Computed values

rev-vdW-DF2 predicts that Ge2TeBr2 (space group R-3m) has a ΔHf of -0.4 eV/atom.

r2SCAN predicts that the (22-1) ScBi2LuO8 surface (space group C2/c) has an ionization potential (semilocal DFT) of 7.59 eV and a semilocal EA of 6.27 eV.

r2SCAN predicts that In8Zn4Se15S (space group R3m) has a magnetic moment of 0.0 μB/atom.

r2SCAN gives IrAl4F15 (space group R-3c) a magnetic moment of 0.0 μB/atom.

r2SCAN predicts that Al11Mg4O20 (space group R-3m) has a cell volume per atom of 9 Å³/atom.

r²SCAN+rVV10 gives ZnRh2Sr2 (space group P-3m1) a cell volume per atom of 29 Å³/atom.

r²SCAN+rVV10 predicts that thorium disulfide (space group P-3m1) has a ΔHf of -2.1 eV/atom. In experiments on ThS2 (Pnma), the formation enthalpy is -626.3 kJ/mol, or -2.164 eV/atom (298 K).

vdW-DF-cx gives 3R-niobium disulfide a calculated bandgap of 0.0 eV. Measurements on NbS2 (phase not stated) find a band gap of 0 eV (a metal, no gap).